Pd7InSe2 (I4/mmm) / r²SCAN / number of electrons in occupied 4d states per Pd atom: 9.3 / centroid of the occupied Pd 4d PDOS (EF = 0): -2.85 eV / number of electrons in occupied 5s states per In atom: 1.2 / centroid of the occupied In 5s PDOS (EF = 0): -6.19 eV / number of electrons in occupied 5p states per In atom: 1.9 / centroid of the occupied In 5p PDOS (EF = 0): -3.80 eV
PdCu2 (I4/mmm, No. 139) / r²SCAN / ε″ (interband, 0.5 eV): 8.4 / ε″ (interband, 0.75 eV): 22 / ε″ (interband, 1 eV): 35 / ε″ (interband, 1.25 eV): 30 / ε″ (interband, 1.5 eV): 22 / ε″ (interband, 2 eV): 15
K3PaSe4 (Cmmm, No. 65) / r²SCAN+rVV10 shifted to the HSE06 gap / long-wavelength refractive index: 2.18 / electronic dielectric constant: 4.77 / refractive index n (λ = 589 nm): 2.35 / long-wavelength birefringence: 0.232 / optical anisotropy Δn (589 nm): 0.306 / direct absorption edge (α = 1 μm⁻¹): 2.61 eV
Mg2Ni3Si2 (Pmma, No. 51) / r²SCAN / average QTAIM atomic volume of Mg: 5.9 Å³ / average QTAIM atomic volume of Ni: 15.5 Å³ / average QTAIM atomic volume of Si: 20.2 Å³
VAgGa (P2_1/m, No. 11) / r²SCAN / density of states at the Fermi level: 0.31 per eV per atom
Cs2CoTeO6 (C2/m, No. 12) / r²SCAN+U / energy above the ground-state hull: 41 meV atom⁻¹ / theoretical density: 4.95 g cm⁻³ / ΔEf with SOC: -1.388 eV atom⁻¹
TaSe3 (tantalum triselenide) (Pmmn, No. 59) / r²SCAN+rVV10 / ε″ (interband, 3 eV): 9.8 / ε″ (interband, 5 eV): 12
Ti2Pd8As (Immm) / r²SCAN / ħω_p (intraband, unscreened): 2.82 eV / lowest unscreened intraband plasma energy over electric-field directions: 1.76 eV / lowest plasmon energy ħω_pl: 10.23 eV / opaque-surface solar absorptance α_sol: 42 % / luminous transmittance of a 10 nm thick film: 14 % / spectral width of the hyperbolic regime: 0.00 eV